Calculated properties

- clean Pd(111), C atom (bonded to 3 H and C; one of 2 alike) of intact adsorbed iPrOH, coverage = 0.95/nm2: r2SCAN+rVV10 distance from C to its nearest bonded H neighbour 1.09 Å, largest bond length d(C–H) 1.10 Å, C–C bond length 1.51 Å, Δz above the uppermost heavy atom of the adsorbate-free surface 3.2 Å